DFT results

Rb3Sc2UTe6 (space group C2/m) by r2SCAN+rVV10 => valence band edge splitting ΔEv between spin channels 1.14 eV, opposite-spin conduction band edge above the CBM 0.13 eV
Fe5Cr(PO4)6 (space group R3) by r2SCAN+U => valence band edge splitting ΔEv between spin channels 0.59 eV, opposite-spin conduction band edge above the CBM 0.12 eV
FeAm3O6 (space group Cmc21) by r2SCAN+U => valence band edge splitting ΔEv between spin channels 2.30 eV, opposite-spin conduction band edge above the CBM 1.69 eV
RbGd(SeO4)2 (space group C2/m) by DFT-r2SCAN => valence band edge splitting ΔEv between spin channels 0.02 eV, opposite-spin conduction band edge above the CBM 0.10 eV
MnF3·3H2O (space group P21/c) by r2SCAN+U+rVV10 => valence band edge splitting ΔEv between spin channels 1.71 eV, opposite-spin conduction band edge above the CBM 1.90 eV
BaMoCl6 (space group R-3) by r2SCAN+U+rVV10 => valence band edge splitting ΔEv between spin channels 0.70 eV, opposite-spin conduction band edge above the CBM 1.31 eV
LaY3Mo4O14 (space group P-1) by r2SCAN+U => valence band edge splitting ΔEv between spin channels 2.04 eV, opposite-spin conduction band edge above the CBM 1.26 eV
C24H22CuN4O8 (space group P-1) by r2SCAN+rVV10 => valence band edge splitting ΔEv between spin channels 0.38 eV, opposite-spin conduction band edge above the CBM 0.93 eV
CsMnF4·2H2O (space group C2/c) by r2SCAN+U => valence band edge splitting ΔEv between spin channels 1.65 eV, opposite-spin conduction band edge above the CBM 1.97 eV
Rb3K2PuO6 (space group C2/m) by r2SCAN+U => valence band edge splitting ΔEv between spin channels 0.05 eV, opposite-spin conduction band edge above the CBM 0.25 eV
Rb2GdCl5 (space group Pnma) by r2SCAN+rVV10 => valence band edge splitting ΔEv between spin channels 0.02 eV, opposite-spin conduction band edge above the CBM 1.19 eV
Mg2Ti4O9 (space group P-3c1) by r2SCAN+U => valence band edge splitting ΔEv between spin channels 3.43 eV, opposite-spin conduction band edge above the CBM 0.29 eV
BaCaCoF6 (space group P-31c) by r2SCAN+U => valence band edge splitting ΔEv between spin channels 0.88 eV, opposite-spin conduction band edge above the CBM 0.56 eV
ZnV2O4 (space group P1) by r2SCAN+U => valence band edge splitting ΔEv between spin channels 0.00 eV, opposite-spin conduction band edge above the CBM 0.03 eV
Fr2MoF6 (space group I4/mmm) by r2SCAN+U => valence band edge splitting ΔEv between spin channels 2.81 eV, opposite-spin conduction band edge above the CBM 1.07 eV
Tl2U3MoO12 (space group C2/m) by r2SCAN+U => valence band edge splitting ΔEv between spin channels 1.15 eV, opposite-spin conduction band edge above the CBM 0.19 eV